DFT results

Task: estimate the harmonic transition-state theory on optB88-vdW//rev-vdW-DF2 result for Co/Si-terminated CoSi(100): SiCl3OC(CH3)(CHC(CH3)(O))* -> acac* + SiCl3* (acac: acetylacetonate) (remark: the same calculation in rev-vdW-DF2 missed its lab check on barriers; a lower, chelated state may have been missed; only an estimate, as no saddle converged).
Answer: log10(kf/s⁻¹) at 200 °C 5.3, log10(kf/s⁻¹) at 300 °C 6.7 and log10(kf/s⁻¹) at 400 °C 7.7

Q: What does harmonic transition-state theory on optB88-vdW//rev-vdW-DF2 give for TaBr4_ads → TaBr3_ads + Br_ads on silicon-terminated TaSi2(10-12) (remark: the same calculation in rev-vdW-DF2 missed its lab check on barriers)?
A: The log10(kf/s⁻¹) at 200 °C is 12.2, the log10(kf/s⁻¹) at 300 °C is 12.2 and the log10(kf/s⁻¹) at 400 °C is 12.2.

Q: What does harmonic transition-state theory on RPBE//rev-vdW-DF2 give for the reaction Ru(cymene)(tmm)* → Ru(CH2C(CH)CH2)(cymene)* + H* on Ru(0001) (cymene: p-cymene, tmm: trimethylenemethane) (remark: the path may rise further; only an estimate, as no saddle converged; the reactant is unbound in this method, so this means little)?
A: The log10(kf/s⁻¹) at 200 °C is 13.0, the log10(kf/s⁻¹) at 300 °C is 13.1 and the log10(kf/s⁻¹) at 400 °C is 13.1.

Q: What does harmonic transition-state theory on r²SCAN+rVV10//rev-vdW-DF2 give for the conversion of SiCH3* + H* to CH4* + Si* over PtSi(011) with Si termination (b the shortest axis, c the longest) (remark: the same calculation in rev-vdW-DF2 missed its lab check on barriers)?
A: The lg(kf/s⁻¹) at 200 °C, site-normalised, unit coverages is -8.8, the lg(kf/s⁻¹) at 300 °C, site-normalised, unit coverages is -5.0, the lg(kf/s⁻¹) at 400 °C, site-normalised, unit coverages is -2.4 and the log10 of the reverse reaction rate per site in s⁻¹ at unit coverages and 300 °C is 0.4.

Q: What does harmonic transition-state theory on r²SCAN+rVV10//rev-vdW-DF2 give for the decomposition of SiCl2* to SiCl* and Cl* on the Sc/Si-terminated (010) surface of ScSi indexed with c < a < b (remark: the same calculation in rev-vdW-DF2 missed its lab check on barriers; the barrier may be far too high, as the path may not begin at the reactant's lowest pose; only an estimate, as no saddle converged)?
A: The log10(kf/s⁻¹) at 200 °C is 6.3, the log10(kf/s⁻¹) at 300 °C is 7.4, the log10(kf/s⁻¹) at 400 °C is 8.2 and the common logarithm of the reaction probability per molecule striking the surface from the gas at 300 °C is 0.0.

Q: What does harmonic transition-state theory on rev-vdW-DF2 give for the surface reaction CHCC(ads) + O(ads) → CCC(ads) + OH(ads) on Mo(111) (remark: this method missed its lab check on barriers)?
A: The lg(kf/s⁻¹) at 200 °C, site-normalised, unit coverages is -2.8, the lg(kf/s⁻¹) at 300 °C, site-normalised, unit coverages is 0.0, the lg(kf/s⁻¹) at 400 °C, site-normalised, unit coverages is 2.0 and the log10 of the reverse reaction rate per site in s⁻¹ at unit coverages and 300 °C is 10.3.

Q: What does harmonic transition-state theory on RPBE//rev-vdW-DF2 give for Mo(NH)(OH)Cl_ads → Mo(NH)Cl_ads + OH_ads on Mo2N(001) (β phase, Mo/N surface termination)?
A: The log10(kf/s⁻¹) at 200 °C is 6.9, the log10(kf/s⁻¹) at 300 °C is 7.9, the log10(kf/s⁻¹) at 400 °C is 8.6 and the log10 of the reverse reaction rate per site in s⁻¹ at unit coverages and 300 °C is 9.9.

Q: What does harmonic transition-state theory on r²SCAN+rVV10//rev-vdW-DF2 give for the elementary step cyclo[CH2CH2CH2CH2CH2]* → cyclo[CH2CH2CH2CH2CH]* + H* on the Cu(111) surface (remark: the same calculation in rev-vdW-DF2 missed its lab check on barriers)?
A: The log10(kf/s⁻¹) at 200 °C is -1.0, the log10(kf/s⁻¹) at 300 °C is 1.3, the log10(kf/s⁻¹) at 400 °C is 2.9, the log10 of the reverse reaction rate per site in s⁻¹ at unit coverages and 300 °C is 8.2 and the common logarithm of the reaction probability per molecule striking the surface from the gas at 300 °C is -9.4.

Q: What does harmonic transition-state theory on r²SCAN+rVV10//rev-vdW-DF2 give for the splitting of adsorbed CH into C and H adatoms on Al/Ni-terminated NiAl(110) (remark: the same calculation in rev-vdW-DF2 missed its lab check on barriers)?
A: The log10(kf/s⁻¹) at 200 °C is 2.8, the log10(kf/s⁻¹) at 300 °C is 4.7, the log10(kf/s⁻¹) at 400 °C is 6.0 and the log10 of the reverse reaction rate per site in s⁻¹ at unit coverages and 300 °C is 5.0.

Q: What does harmonic transition-state theory on rev-vdW-DF2 give for the loss of one O atom from adsorbed IrO(CH2CHCHCH2) to the Ir(211) surface, leaving Ir(CH2CHCHCH2)* and O* (remark: this method missed its lab check on barriers; the barrier may be far too high, as the path may not begin at the reactant's lowest pose)?
A: The log10(kf/s⁻¹) at 200 °C is 5.9, the log10(kf/s⁻¹) at 300 °C is 7.2, the log10(kf/s⁻¹) at 400 °C is 8.1 and the log10 of the reverse reaction rate per site in s⁻¹ at unit coverages and 300 °C is 1.1.

Task: estimate the harmonic transition-state theory on rev-vdW-DF2 result for the reaction CH3* → CH2* + H* on Al-terminated θ-CuAl2(001) precovered with 8.2 CH3 per nm² (supercell area of 1.46 nm²) (remark: this method missed its lab check on clean surfaces' barriers; the surface itself rearranges; the layer rearranges into a higher form than its reference, and a lower one may exist).
Answer: log10(kf/s⁻¹) at 200 °C -3.4, log10(kf/s⁻¹) at 300 °C -0.5, log10(kf/s⁻¹) at 400 °C 1.5 and log10 of the reverse reaction rate per site in s⁻¹ at unit coverages and 300 °C 0.0

Task: estimate the harmonic transition-state theory on optB88-vdW//rev-vdW-DF2 result for the reaction Si2* → 2 Si* on Al/Sc-terminated Al3Sc(111) (remark: the same calculation in rev-vdW-DF2 missed its lab check on barriers; the saddle has no imaginary mode on a rigid slab; the barrier may be too low, as DFT didn't follow the whole path).
Answer: log10(kf/s⁻¹) at 200 °C 11.3, log10(kf/s⁻¹) at 300 °C 11.5, log10(kf/s⁻¹) at 400 °C 11.7 and log10 of the reverse reaction rate per site in s⁻¹ at unit coverages and 300 °C 6.0

Q: What does harmonic transition-state theory on rev-vdW-DF2 give for scission of SiH3CH2CHCH2* into SiH2CH2CHCH2* and H* on Si-terminated MnP-type RhSi(011) (cell axes ordered b < a < c) (remark: this method missed its lab check on barriers; it probably has a faster way to split; the saddle is mainly another motion than the bond's breaking)?
A: The log10(kf/s⁻¹) at 200 °C is 10.9, the log10(kf/s⁻¹) at 300 °C is 11.2, the log10(kf/s⁻¹) at 400 °C is 11.4, the log10 of the reverse reaction rate per site in s⁻¹ at unit coverages and 300 °C is 2.1 and the common logarithm of the reaction probability per molecule striking the surface from the gas at 300 °C is 0.0.

Q: What does harmonic transition-state theory on r²SCAN+rVV10//rev-vdW-DF2 give for the reaction C6H6* → cyclo[CCHCHCHCHCH]* + H* on Si-terminated tetragonal MoSi2(112) (remark: the same calculation in rev-vdW-DF2 missed its lab check on barriers)?
A: The log10(kf/s⁻¹) at 200 °C is 1.5, the log10(kf/s⁻¹) at 300 °C is 3.8, the log10(kf/s⁻¹) at 400 °C is 5.4, the log10 of the reverse reaction rate per site in s⁻¹ at unit coverages and 300 °C is -1.9 and the common logarithm of the reaction probability per molecule striking the surface from the gas at 300 °C is -5.4.

Task: estimate the harmonic transition-state theory on rev-vdW-DF2 result for HCl* dissociation to Cl* and H* on the Al-terminated Al3Ti(110) surface (remark: this method missed its lab check on barriers).
Answer: log10(kf/s⁻¹) at 200 °C 11.0, log10(kf/s⁻¹) at 300 °C 11.2, log10(kf/s⁻¹) at 400 °C 11.3, log10 of the reverse reaction rate per site in s⁻¹ at unit coverages and 300 °C 1.1 and common logarithm of the reaction probability per molecule striking the surface from the gas at 300 °C -0.6

Task: estimate the harmonic transition-state theory on optB88-vdW//rev-vdW-DF2 result for the loss of one F atom from adsorbed WOF3 to the W(110) surface, leaving WOF2* and F* (remark: the same calculation in rev-vdW-DF2 missed its lab check on barriers).
Answer: log10(kf/s⁻¹) at 200 °C 4.8, log10(kf/s⁻¹) at 300 °C 6.2, log10(kf/s⁻¹) at 400 °C 7.2 and log10 of the reverse reaction rate per site in s⁻¹ at unit coverages and 300 °C 6.9

Q: What does harmonic transition-state theory on RPBE//rev-vdW-DF2 give for the reaction AlH(EtCp)* → Al(EtCp)* + H* on Al/Ir-terminated IrAl(110) (remark: DFT didn't follow the whole path)?
A: The log10(kf/s⁻¹) at 200 °C is 5.6, the log10(kf/s⁻¹) at 300 °C is 6.9, the log10(kf/s⁻¹) at 400 °C is 7.8 and the log10 of the reverse reaction rate per site in s⁻¹ at unit coverages and 300 °C is -6.1.

Q: What does harmonic transition-state theory on RPBE//rev-vdW-DF2 give for PF3(a) → PF2(a) + F(a) on RhAl(110)-Al/Rh?
A: The log10(kf/s⁻¹) at 200 °C is 2.8, the log10(kf/s⁻¹) at 300 °C is 4.7, the log10(kf/s⁻¹) at 400 °C is 6.0, the log10 of the reverse reaction rate per site in s⁻¹ at unit coverages and 300 °C is 2.6 and the common logarithm of the reaction probability per molecule striking the surface from the gas at 300 °C is -2.1.

Q: What does harmonic transition-state theory on RPBE//rev-vdW-DF2 give for the loss of one F atom from adsorbed PF2 to the Rh(111) surface, leaving PF* and F*?
A: The log10(kf/s⁻¹) at 200 °C is 3.3, the log10(kf/s⁻¹) at 300 °C is 5.0, the log10(kf/s⁻¹) at 400 °C is 6.2 and the log10 of the reverse reaction rate per site in s⁻¹ at unit coverages and 300 °C is 9.1.

Q: What does harmonic transition-state theory on RPBE//rev-vdW-DF2 give for SiHF_ads → SiH_ads + F_ads on silicon-terminated Mo3Si(110)?
A: The log10(kf/s⁻¹) at 200 °C is 5.2, the log10(kf/s⁻¹) at 300 °C is 6.5, the log10(kf/s⁻¹) at 400 °C is 7.5 and the log10 of the reverse reaction rate per site in s⁻¹ at unit coverages and 300 °C is 7.3.

Q: What does harmonic transition-state theory on rev-vdW-DF2 give for CH2N(CH2)CHCH* → CH2NCH2* + C2H2* on Ni-terminated δ-Ni2Si(100) (lattice parameters b < a < c) (remark: this method missed its lab check on barriers)?
A: The log10(kf/s⁻¹) at 200 °C is 4.3, the log10(kf/s⁻¹) at 300 °C is 6.1, the log10(kf/s⁻¹) at 400 °C is 7.3 and the log10 of the reverse reaction rate per site in s⁻¹ at unit coverages and 300 °C is 4.4.

Q: What does harmonic transition-state theory on rev-vdW-DF2 give for the reaction Ti(N(CH3)2)2CpN* → Ti(N(CH3)2)CpN* + N(CH3)2* on N/Ti-terminated TiN(100) (remark: this method missed its lab check on barriers; the saddle has no imaginary mode on a rigid slab; the barrier may be too low, as DFT didn't follow the whole path)?
A: The log10(kf/s⁻¹) at 200 °C is 7.4, the log10(kf/s⁻¹) at 300 °C is 8.3, the log10(kf/s⁻¹) at 400 °C is 8.9 and the log10 of the reverse reaction rate per site in s⁻¹ at unit coverages and 300 °C is 2.2.

Q: What does harmonic transition-state theory on optB88-vdW//rev-vdW-DF2 give for the loss of one O atom from adsorbed CFO to the Co(0001) surface, leaving CF* and O* (remark: the same calculation in rev-vdW-DF2 missed its lab check on barriers)?
A: The log10(kf/s⁻¹) at 200 °C is 2.5, the log10(kf/s⁻¹) at 300 °C is 4.3, the log10(kf/s⁻¹) at 400 °C is 5.5 and the log10 of the reverse reaction rate per site in s⁻¹ at unit coverages and 300 °C is -0.1.

Q: What does harmonic transition-state theory on optB88-vdW//rev-vdW-DF2 give for SiH2F2_ads → SiH2F_ads + F_ads on silicon-terminated CoSi2(111) (remark: the same calculation in rev-vdW-DF2 missed its lab check on barriers)?
A: The log10(kf/s⁻¹) at 200 °C is 1.9, the log10(kf/s⁻¹) at 300 °C is 3.6, the log10(kf/s⁻¹) at 400 °C is 4.8, the log10 of the reverse reaction rate per site in s⁻¹ at unit coverages and 300 °C is 1.9 and the common logarithm of the reaction probability per molecule striking the surface from the gas at 300 °C is -9.3.